DFT results

Compound & Space group & Method & Mean atomic volume [A^3/atom] \\
\hline
ordered Sr$_{2.5}$Ca$_{0.5}$Ag$_{2}$In & #12 & DFT-LDA & 27.1 \\